First-principles data

orthorhombic ordered In<sub>0.4</sub>Ga<sub>0.6</sub>As<sub>0.8</sub>Sb<sub>0.2</sub> in F222, #22, zinc substitutional on indium (ZnIn), 1 in 6
functional: r2SCAN
substitution energy: 0.10 eV

monoclinic Hf<sub>4</sub>SnSe<sub>9</sub>Te in Cm, #8, neutral vacant selenium site (VSe) (site 9 of 9), 30-atom cell
functional: r2SCAN+D3(BJ)
mean outward shift of the defect site's first shell of neighbours: 0.332 Å
largest shift of a host atom: 0.359 Å